First-principles data

At the r2SCAN level, a Ga dangling bond with three N back-bonds plus an added H atom near the interface between SiO2 and GaN(1-100) (0.7 Å from interface 2 on the GaN side) (remark: one site in one model; this method missed its lab check) shows a r(Ga-H) at charge 0 of 1.521 Å, a harmonic Ga-H stretch frequency at charge 0 of 2120 cm⁻¹, an anharmonic Ga-H stretch wavenumber, charge state 0 of 2061 cm⁻¹, a harmonic Ga-D stretching-mode wavenumber in the 0 charge state of 1511 cm⁻¹ and an anharmonic Ga-D stretch wavenumber at charge state 0 of 1481 cm⁻¹.